Computed values

PtPdGeSi in Pmc21, (010) surface, 18.3 Å film
functional: PW91
work function φ: 4.15 eV

CuAl2-type Ta2Ni in I4/mcm, (101) surface, 3.8 Å film
functional: DFT-PBE
work function φ: 3.74 eV

TiMo, (010) film, about 12 Å thick ({110} on the underlying cubic axes)
functional: DFT-r2SCAN
work function φ: 4.64 eV

Sc2Pb in P63/mmc, (10-10) surface, 4.4 Å film
functional: DFT-PBE
work function φ: 3.71 eV